Calculated properties

Crystal; System; Method; Remark; E_rel w.r.t. AcBbA BcCaB stacking [meV per unit cell]; Interlayer spacing d (between the facing atomic planes) [Å]
a bilayer of α-In2Se3-type Ga2Te3 (fourfold side down) on α-In2Se3-type Ga2Te3 (fourfold side up) in AcBbA AbBcA stacking; sites lettered from the bottom, anions in capitals; optB86b-vdW; "not checked against measurements; rough, as the gap is nearly or fully closed; a layer's own planes slip at some shifts, so it may keep its form only by symmetry; sensitive to the choice of valence shells"; 97.51; 4.212